Computed values

Crystal; Space group; Case; Functional; Remark; Result
Ga5BAs6; P1; Si substituting for As (site 5 of 6), 1 in 24; r²SCAN; doubtful; substitution energy 0.95 eV
AuSn; -; (110) film, about 15 Å thick, with Ag for the outermost Au; LDA; -; density of states within about 0.2 eV of the Fermi level 0.452 states/eV per atom